Simulation summary

formula; symmetry; system; theory; result; experiment
ordered ZnSn₀.₅Si₀.₅O₃; R3; (112̄0) plane strained biaxially by +3%; DFT (PBEsol); computed energy gap 1.58 eV; -
FeVSi; F4̄3m; -; DFT (PBEsol); "N(E) within ~0.2 eV of EF 1.380 states/eV per atom; average Fermi velocity 2.234 10⁵ m/s"; -
NiIrRu₂; Pmm2; under uniaxial strain of +1.5% in the [100] direction; DFT (PBEsol); "longest Ir bond length in the first coordination shell 2.724 Å; average Poisson strain -0.420 %"; -
rock-salt CsCl; Fm-3m; +0.5% uniaxial strain along [111]; DFT (PBEsol); ε(0) 6.1; unstrained CsCl (phase not stated): static permittivity = 7.2 (single crystal, low frequency)
Ga3AlAs4; Amm2; -4.5% uniaxial strain along [001]; DFT (PBE); CBM effective mass 0.03 m₀; -
ZrHf₂S₂Se₄; -; 2D sheet, both in-plane lattice constants changed by +2%; DFT (PBEsol); ionization energy 5.89 eV; -
ordered Ba₀.₅Sr₀.₅HfO₃; Imm2; +1.12% [100]/[010] shear strain; HSE06@PBE; computed energy gap 5.63 eV; -
SnHgAu₂; P6̄m2; pressure: 1 GPa; DFT-LDA; N(E) within ~0.4 eV of EF 0.352 states/eV per atom; -
tantalum pentoxide; Cmmm; (100) plane strained biaxially by +2%; HSE06@PBE; computed energy gap 3.97 eV; unstrained Ta2O5 (phase not stated): band gap = 4.2 eV (300 K)
NiRuGeSi; P2₁; under uniaxial strain of +0.5% in the [010] direction; PET-OMat-S (machine-learned potential); "ΔE vs. the undeformed cell 0.161 meV atom⁻¹; stress along the uniaxial loading direction (positive for tension) 0.773 GPa"; -
Mo₂WNbSe₈; P3m1; pressure: 8 GPa; PBE+D3(BJ); "a 3.229 Å; cell length c 23.94 Å; mass per unit volume 8.453 g/cm3; average nearest-neighbour interatomic distance 2.513 Å; smallest first-neighbour distance of selenium 2.501 Å; longest Se bond length in the first coordination shell 2.539 Å"; -
Sc2CaHfO6; R-3; at 3 GPa; DFT (PBEsol); mh* (harmonic average over directions) 3.243 m₀; -